Calculated properties

1. GeO₂ (space group No. 87), vanadium atom occupying a Ge lattice site, V doping level: 8.33%: GGA-PBEsol total spin moment per cell 1 μ_B, largest atomic spin magnetic moment 0.791 μ_B
2. AsNbO₄ (space group No. 4), Ge_{As}, 1 out of 4: optB86b-vdW total spin moment per cell 1 μ_B, largest atomic spin magnetic moment 0.321 μ_B